the AgCuIn₂Bi₂ (110) surface [F222, no. 22] (7.2 Å film) was studied in GGA-PBEsol (remark: doubtful), where its density of states within about 0.2 eV of the Fermi energy equals 0.560 states/eV per atom.
the ordered Cd₀.₄Hg₀.₂Zn₀.₄S (010) surface [Cm, no. 8] (4.0 Å film) was studied in SevenNet-0 (machine-learned potential), where its specific surface energy equals 0.2 J/m2.
The (100) surface of Cd2HgS2Te [Imm2] (12.9 Å film) was studied in r²SCAN, where its specific surface energy equals 0.3 J/m2.
The (100) surface of Mg2CdS2Se [Cmc21] (12.3 Å film) was studied in LDA (remark: doubtful: it includes the strain energy of another functional's geometry), where its specific surface energy equals 0.7 J/m2.
The Bi_Te defect in FrKAg₂Te₂ [P3̄m1, no. 164] (1 in 8) was studied in GGA-PBEsol (remark: doubtful: the moment doesn't fit the electron count, so bands are partly filled on this k-mesh), where its total magnetization of the cell equals 0.522 μ_B and its largest atomic spin magnetic moment equals 0.095 μ_B.
Within r²SCAN+D3(BJ)-ATM, the Se_Sb defect (site 2 of 5) in BeSb₂ [C2/c, no. 15] (1 in 32) is found to have a ΔE_sub of 0.0 eV.
The C_S defect (4-fold site) in Nb₃S₄ [P6₃/m, no. 176] (12.5% C) was studied in GFN1-xTB (tight binding), where its density of states within about 0.4 eV of the Fermi energy equals 1.024 states/eV per atom.
the MgFe₂ (101̄0) surface [P6₃/mmc, no. 194] (12.4 Å film) was studied in r²SCAN, where its density of states within about 0.2 eV of the Fermi energy equals 0.654 states/eV per atom, its spin polarization near E_F equals -52.84 % and its largest atomic spin magnetic moment equals 3.030 μ_B.
Within GGA-PBEsol, AgInTeS [I2₁2₁2₁, no. 24] is found to have a mixing energy relative to AgInTe₂ and AgInS₂ in the I4̄2d structure of 30.62 meV per atom.
Within GGA-PBEsol, MgLa₂MoO₆ [R3̄, no. 148] is found to have a density of states within about 0.4 eV of the Fermi energy of 0.332 states/eV per atom, a spin polarization near E_F of 91.73 % and a largest atomic spin magnetic moment of 1.087 μ_B.
Within r²SCAN, the neutral V_Si defect (site 1 of 4) in Ti₅Nb₅Si₆ [Cm, no. 8] (48-atom cell, from the pure elements) is found to have a formation enthalpy of 3.8 eV.
Within r²SCAN, the Cu₂SnSSe₂ (110) surface [Cmc2₁, no. 36] (17.6 Å film) is found to have a mean nearest-neighbor separation of 2.345 angstrom, a vertical distance between the film's topmost and bottommost nuclei of 16.12 angstrom and a minimum interatomic distance of 2.179 angstrom.
Within HSE06, the neutral Hᵢ defect in Al₃N₂As [P6₃mc, no. 186] (48-atom cell, from the pure elements) (remark: doubtful: it includes the strain energy of another functional's geometry) is found to have a formation enthalpy of 0.5 eV.
Hf₂Ni₂Au [P4/mbm, no. 127] was studied in r²SCAN, where its mean atomic volume equals 16 Å³ per atom.
Sb substituting for Ti in Ba2ZrTiO6 [Fm-3m] (1 in 4) was studied in PBEsol+DMFT, where its maximum long-time d-shell magnetic moment in the paramagnetic phase equals 0.230 μ_B and its largest instantaneous d-electron local moment equals 1.198 μ_B.
Within r²SCAN, the Sc₃PTe (010) surface [P2₁/m, no. 11] (3.9 Å film) is found to have a specific surface energy of 1.1 J/m2.
Within GGA-PBEsol, ordered Ba₀.₅Sr₂.₅Ti₂O₇ [Cmmm, no. 65] is found to have a mean atomic volume of 13 Å³ per atom.
Within r²SCAN-L, the Nb_Ta defect in Ba₃LaTa₂O₉ [P3̄m1, no. 164] (1 in 6) is found to have a density of states within about 0.4 eV of the Fermi energy of 0.220 states/eV per atom.
The Zr_Cu defect in Sr₂CuO₃ (distrontium cuprate) [Immm, no. 71] (1 in 5) was studied in r²SCAN, where its lattice parameter a equals 3.511 angstrom, its unit cell dimension b equals 3.975 angstrom, its unit-cell parameter c equals 12.85 angstrom, its average of the 4 shortest interatomic distances from the doping site equals 2.033 angstrom and its ΔV/V (per-atom volumes) equals 3.309 %.
The (100) surface of KHSe3 [P-1] (12.6 Å film) was studied in GGA-PBEsol, where its specific surface energy equals 0.2 J/m2.
Within GGA-PBEsol, the (001) surface of AmP (americium phosphide) [Fm3̄m, no. 225] (11.2 Å film) is found to have a spin polarization near E_F of 99.32 % and a largest atomic spin magnetic moment of 5.838 μ_B.
Within r²SCAN, the HfZr₂Zn₃ (110) surface [P4/mmm, no. 123] (11.6 Å film) is found to have a calculated band gap E_g of 0.0 eV.
The O_N defect (next to 4 Hf, 1 Mo and 1 Ti) in Hf₂TiMoN₂ [Amm2, no. 38] (1 in 8) was studied in optB88-vdW (remark: doubtful: it includes the strain energy of another functional's geometry), where its ΔE_sub equals -0.9 eV.
The P_C defect in Si₄CGe₃ [I4̄2m, no. 121] (1 in 8) was studied in HSE06, where its calculated largest energy gap near the Fermi level equals 0.755 eV and its calculated gap between the highest occupied and lowest unoccupied levels equals 0.000 eV.
Within HSE06, the neutral V_Ge defect in ordered MgGe₀.₅Si₀.₅O₃ [P2₁/c, no. 14] (40-atom cell) is found to have a calculated largest energy gap near the Fermi level of 4.038 eV, a calculated gap between the highest occupied and lowest unoccupied levels of 1.195 eV, a total magnetization of the cell of 4 μ_B and a largest atomic spin magnetic moment of 0.612 μ_B.
The Ni_Co defect in YCoGa₅ [P4/mmm, no. 123] (1 in 4) was studied in LDA, where its density of states within about 0.4 eV of the Fermi energy equals 0.362 states/eV per atom.
The (100) surface of BaGa3Al [I4mm] (11.4 Å film) was studied in N12, where its work function φ equals 3.2 eV.
Ca substituting for Sr in Sr2Mg4SnGe3 [C222] (1 in 6) was studied in GGA-PBEsol (remark: doubtful), where its density of states within about 0.4 eV of the Fermi energy equals 0.184 states/eV per atom.
A slab model of the (112̄0) surface of CdInPSe (about 8 Å thick (on the ordered crystal's own axes), with Sb for the outermost P) was studied in TASK, where its conduction band minimum below the vacuum level equals 2.9 eV.
The P_Se defect (next to 1 Ga and 3 Ni) in Ni₅GaSe₈ [I4̄m2, no. 119] (1 in 16) was studied in SCAN+rVV10 (remark: doubtful: it includes the strain energy of another functional's geometry), where its ΔE_sub equals 0.3 eV.
MgAu₄Zn₂Al [R3̄m, no. 166] was studied in PET-OMat-S (machine-learned potential), where its frequency of the lowest Γ-point optical mode (negative values denote imaginary frequencies) equals 29.46 cm^-1.
Within LDA, the Sn_In defect in Y₆RuIn₂ [P31m, no. 157] (1 in 6) is found to have a density of states within about 0.4 eV of the Fermi energy of 1.121 states/eV per atom.